## α-quartz SiO2(10-10) with 7.6 vicinal OH/nm², Cl atom (bonded to B; accepting an H bond from O; one of 3 alike) of intact adsorbed BCl3, coverage 0.76 per nm²
HSE06 ΔSCF on r2SCAN+rVV10 geometries results
remark: not checked against measurements
Cl 2p3/2 core-level shift (CLS) from the line of Cl bound to B in gas-phase BCl3: -1.89 eV

## clean Ir(111) surface, Cl atom (bonded to 3 Ir of the surface) of the adsorbed product of the step WCl5 → WCl4* + Cl*, coverage 0.98 per nm²
PBEsol ΔSCF on r2SCAN+rVV10 geometries results
remark: not checked against measurements; the product may have lower forms
ΔBE(Cl 2p3/2) vs. Cl bonded to H in HCl(g) (adsorbate-free surface work function Φ added): -2.95 eV

## clean monoclinic HfO2(-111) slab, Cl atom (in CH3Cl2Si; bonded to Si, and to Hf of the surface; one of 2 alike) of reacted SiMeCl3 (split into CH3Cl2Si (on Hf and O) and Cl (on Hf)), coverage 0.76 per nm²
PBEsol ΔSCF on r2SCAN+rVV10 geometries results
remark: not checked against measurements; other products may be lower
core-level Cl 2p3/2 binding-energy shift (relative to Cl bonded to Si in gaseous SiMeCl3): -0.74 eV

## Si(100)-(2×1):Cl with Cl–Si–Si–Cl dimers, Cl atom (in Cl2S, which has no bond to the surface; bonded to S; one of 2 alike) of reacted SOCl2 (split into Cl2S (with no bond to the surface) and O (on Si)), coverage 0.85 per nm²
PBEsol ΔSCF on r2SCAN+rVV10 geometries results
remark: not checked against measurements; other products may be lower; less sure, as electrons probably drifted into a level that the hole pulls down
Cl 2p3/2 core-level shift (CLS) from the line of Cl bound to S in gas-phase SOCl2: -1.15 eV